Simulation summary

formula & case & method & remark & quadrupole coupling constant C_Q of ¹¹⁵In [MHz] \\
\hline
non-crystalline InGaZnO$_4$ & In atom (bonded to 6 O; 3.63 Å from the defect) at an O vacancy holding one H (charge +1; as H on metal; the missing O was bonded to 3 In and 1 Ga; nearest metals In at 1.9 Å, In at 2.1 Å, Ga at 2.4 Å, In at 2.4 Å and Ga at 3.3 Å) & LAK on r²SCAN geometries & such values missed their lab check, which had only other elements; a learned potential made the glass; includes a lasting rearrangement of the glass & 212 \\